ScRh(BO3)2 (R-3); first-order quasi-harmonic phonons in HSE06 (with r2SCAN's k-mesh correction); HSE06 maximum directional coefficient of thermal expansion at 300 K: 9.8 ppm/°C
Ga2BP3N8 (R3); first-order quasi-harmonic phonons in HSE06 (with r2SCAN's k-mesh correction); HSE06 maximum directional coefficient of thermal expansion at 300 K: 2.6 ppm/°C; magnitude of the HSE06 coefficient of thermal expansion along the axis of greatest expansion or contraction at 300 K: 2.6 ppm/°C